1. silver metaborate (AgBO2) (C2/c), (100)-oriented surface, 8.7 Å thick film: HSE mean nearest-neighbour distance 1.642 Å, geometric slab thickness excluding atomic radii 7.283 Å, minimum distance between any two atoms 1.462 Å